Calculated properties

Formula; Space group; Case; Functional; Remark; Result
KPt2Se3; #166; electrons; r2SCAN+SOC; The undoped crystal's own electrons and holes change the coefficient by 10 μV/K or more up to 10¹⁸ per cm³ at 900 K, and the second set's often at heavier doping and lower temperature too. Those values hang on the gap, and on giving electrons and holes the same relaxation time. r2SCAN usually makes a gap too narrow. HSE06 gives these bands a gap of 1.44 eV; "Seebeck coefficient S at T = 300 K and doping concentration 1e+18 cm⁻³ -471 uV/K; Seebeck coefficient S at T = 300 K and doping concentration 1e+19 cm⁻³ -276 uV/K; Seebeck coefficient S at T = 300 K and doping concentration 1e+20 cm⁻³ -110 uV/K; Seebeck coefficient S at T = 300 K and doping concentration 1e+21 cm⁻³ -29 uV/K"
Cs2NaErF6; #225; electrons; HSE06; -; "Seebeck coefficient S at T = 600 K and doping concentration 1e+18 cm⁻³ -481 uV/K; Seebeck coefficient S at T = 600 K and doping concentration 1e+19 cm⁻³ -285 uV/K; Seebeck coefficient S at T = 600 K and doping concentration 1e+20 cm⁻³ -115 uV/K"
hcp Hf; #194; T/K = 300; r2SCAN; -; "ω at 50% κph accumulation 94 1/cm; ω at 90% κph accumulation 121 1/cm"
MgCdTe2; #115; T/K = 300; r2SCAN+rVV10; -; "100 × F_cubic/F_harmonic at classical thermal displacements 23; Γ_4ph as a percentage of Γ_total for heat-carrying phonons 24; percentage contribution of tunneling to thermal conductivity 1"
Na2GeS3; #14; -; r2SCAN; -; static dielectric constant κ 8.2
Ca4TiN4; #2; holes; r2SCAN+SOC; -; "Seebeck coefficient S at T = 300 K and doping concentration 1e+18 cm⁻³ 616 uV/K; Seebeck coefficient S at T = 300 K and doping concentration 1e+19 cm⁻³ 419 uV/K; Seebeck coefficient S at T = 300 K and doping concentration 1e+20 cm⁻³ 228 uV/K; Seebeck coefficient S at T = 300 K and doping concentration 1e+21 cm⁻³ 85 uV/K"
RuIrF6; P312; at 600 K; r2SCAN; -; "ω at 50% κph accumulation 62 1/cm; ω at 90% κph accumulation 120 1/cm"
Sr3Zr2O7; #139; -; r2SCAN; -; "formation energy relative to the convex hull 37 meV/atom; cohesion energy 6.51 eV/atom; ρ_calc 5.16 g/cm³"
dolomite-type BaTi(BO3)2; #148; -; r2SCAN; -; "mean on-site interatomic force constant (IFC) for Ba 77 N/m; mean on-site interatomic force constant (IFC) for Ti 361 N/m; mean on-site interatomic force constant (IFC) for B 608 N/m; mean on-site interatomic force constant (IFC) for O 322 N/m"
Sr2PdIrO6; #12; -; r2SCAN and HSE06; -; "position of the strongest infrared absorption band 596 1/cm; IR intensity of the most intense mode 2176 km/mol; summed IR intensity ΣI_IR 9516 km/mol; highest polar LO phonon frequency 725 1/cm"
pyrochlore Tl2Mn2O7; -; -; r2SCAN+U; -; ΔHf -1.43 eV/atom
BaCuO2; Cmcm; -; r2SCAN; -; mass-specific isochoric heat capacity at 298 K 0.368 J/(g K)
BaNiF6; #166; holes; r2SCAN+U+SOC; -; "Seebeck coefficient S at T = 900 K and doping concentration 1e+18 cm⁻³ 854 uV/K; Seebeck coefficient S at T = 900 K and doping concentration 1e+19 cm⁻³ 655 uV/K; Seebeck coefficient S at T = 900 K and doping concentration 1e+20 cm⁻³ 457 uV/K; Seebeck coefficient S at T = 900 K and doping concentration 1e+21 cm⁻³ 264 uV/K"
LiNdP4O12; C2/c; -; r2SCAN; -; mass-specific isochoric heat capacity at 298 K 0.601 J/(g K)
SnAs2O4; #14; T/K = 300; r2SCAN; -; "phonon thermal conductivity (κph) 0.98 W/m-K; κL (isotopically pure) 0.98 W/m-K; polycrystalline lattice thermal conductivity (100 nm grain size) 0.85 W/m-K; lattice thermal diffusivity 0.51 mm²/s; isochoric heat capacity Cv 1.94 MJ/(m³ K); heat-capacity-weighted anharmonic phonon linewidth as a percentage of frequency 4.6"
BiCdO2Cl; #11; electrons; HSE06+SOC; -; "Seebeck coefficient S at T = 600 K and doping concentration 1e+18 cm⁻³ -605 uV/K; Seebeck coefficient S at T = 600 K and doping concentration 1e+19 cm⁻³ -408 uV/K; Seebeck coefficient S at T = 600 K and doping concentration 1e+20 cm⁻³ -224 uV/K; Seebeck coefficient S at T = 600 K and doping concentration 1e+21 cm⁻³ -92 uV/K"